- monoclinic cadmium aluminum oxide [P2₁/m], (001)-plane biaxial strain: +1%: r²SCAN computed electronic band gap 3.23 eV
- trigonal Mn₂Ga₃ intermetallic [P3̄m1], (0001)-plane biaxial strain: -2.4%: MS2 computed electronic band gap 0.00 eV
- triclinic C₁₄H₄Te₁₂ [P1̄]: rVV10 computed electronic band gap 0.15 eV
- Ta2In [I4/mmm]: PBEsol+SOC computed electronic band gap 0.00 eV
- Cr3Si-type Nb₃Pt, (110)-plane biaxial strain: -2%: vdW-DF3-opt2 computed electronic band gap 0.00 eV; vs measured: unstrained Nb3Pt (A15, Pm-3n): band gap = 0 eV (a metal, no gap)
- orthorhombic plumbous oxide, pressurized to 2 GPa: rev-vdW-DF2 computed electronic band gap 1.86 eV; vs measured: PbO (massicot, Pbcm) at ambient pressure: band gap = 2.8 eV
- W3Se2Te4 [P-6m2], on the lattice of V3Se2Te4: HSE computed electronic band gap 0.43 eV
- HfSb [P63/mmc]: rVV10 computed electronic band gap 0.00 eV
- hexagonal NbVCo₆ intermetallic [P6̄m2]: r²SCAN computed electronic band gap 0.00 eV
- tetragonal Ca₂NiAu₃Ga₄ intermetallic [P4̄m2], (100)-plane biaxial strain: +1.2%: PBEsol+DMFT computed electronic band gap 0.00 eV
- tetragonal Sc₄SiGeO₁₀ [I4̄m2]: mBJ computed electronic band gap 4.23 eV
- trigonal La₉Co₂NiBi₃ intermetallic [P3̄m1], +2.4% [11̄00] uniaxial strain: r²SCAN computed electronic band gap 0.00 eV